Calculated properties

a-HZO (Hf:Zr = 67:33) was studied in r2SCAN (remark: a learned potential made the glass), where its zero-frequency dielectric constant equals 19.959. Within r2SCAN, amorphous Al/P-doped SiO<sub>2</sub> (13 cation % Al and 8 cation % P) (remark: a learned potential made the glass) is found to have a zero-frequency dielectric constant of 4.190. Within r²SCAN+rVV10, amorphous Sn/Hf-doped In<sub>2</sub>O<sub>3</sub> (17 cation % Sn and 7 cation % Hf) (remark: a learned potential made the glass; this method failed its lab check; its conductivities tend to be low) is found to have an AF thermal conductivity at 100 K of 0.435 W/mK, an AF thermal conductivity at 150 K of 0.573 W/mK, an AF thermal conductivity at 200 K of 0.669 W/mK, an AF thermal conductivity at 250 K of 0.736 W/mK, an AF thermal conductivity at 400 K of 0.839 W/mK and an AF thermal conductivity at 500 K of 0.869 W/mK. amorphous Ta/La-doped HfO<sub>2</sub> (15 cation % Ta and 5 cation % La) was studied in r²SCAN+rVV10 (remark: a learned potential made the glass), where its mean Born effective charge of hafnium equals 5.02 e, its mean Born effective charge of lanthanum equals 4.40 e, its mean Born effective charge of oxygen equals -2.50 e and its mean Born effective charge of tantalum equals 5.89 e.